Simulation summary

With r2SCAN+rVV10, we obtain for a (100)-oriented Mg2AgAlS4 surface (space group I-42m) (film 5.7 angstroms in thickness) a CBM depth below vacuum of 4.35 eV.
With DFT-LDA, we obtain for SrPdIn2Ga2 (space group Cmc21) a mean density of states in a window of roughly ±0.4 eV centred on EF of 0.363 states/eV per atom.
Calculations on Au_Si in alpha-quartz SiO2 (space group P3221) (Au doping level: 16.7%) with AM05 yield a total magnetization of the cell of 1 Bohr magnetons and a max. atomic spin moment ms of 0.205 Bohr magnetons.
With r2SCAN meta-GGA, we obtain for neutral V_N (next to 3 Ge) in Zr2Ge3SiN8 (space group Imm2) (28-atom host supercell, chemical potentials taken from the elemental phases) a formation enthalpy of 1.55 eV.
Calculations on Cd substituting for Ta in NiTa2O6 (space group P42/mnm) (1 in 8) with r2SCAN+rVV10 yield a total magnetization of the cell of 5 Bohr magnetons and a max. atomic spin moment ms of 1.521 Bohr magnetons.
With MACE-MPA-0+D3(BJ) (machine-learned potential), we obtain for Ga2SSeTe (space group Cc) a minimum optical phonon frequency ω_min at the Γ point (imaginary modes negative) of 52.96 cm⁻¹.
With r2SCAN+SOC, we obtain for SrAu2In (space group R-3m) a mean density of states in a window of roughly ±0.4 eV centred on EF of 0.439 states/eV per atom.
With BEEF-vdW, we obtain for As_S (site 1 of 2) in GaSH (space group P1) (on 1 of 8 sublattice sites) (remark: doubtful: it includes the strain energy of another functional's geometry) a ΔE_sub of 2.10 eV.
Calculations on Co_Ni in NiAlGe (space group F-43m) (on 1 of 8 sublattice sites) with PET-OMat-S (machine-learned potential) yield a ΔE_sub of 0.31 eV.
Calculations on the (101) surface of LaRhAsF (space group P4/nmm) (7.3 Å film) with r2SCAN+SOC yield an E_surf of 1.10 J m⁻².
With HSE06 hybrid DFT, we obtain for the (110) surface of Y3Au4Ga2 (space group C2/m) (8.2 Å film) an electron work function of 3.46 eV.
Calculations on Ag_Sr (12-fold site) in n = 2 Ruddlesden–Popper Sr3Ti2O7 (on 1 of 6 sublattice sites) with r2SCAN meta-GGA yield a calculated largest Eg near the Fermi energy of 1.965 eV and a calculated HOMO-LUMO energy gap ΔEHL of 0.000 eV. Measurements on undoped Sr3Ti2O7 (layered perovskite, I4/mmm) find a band gap of 3.2 eV.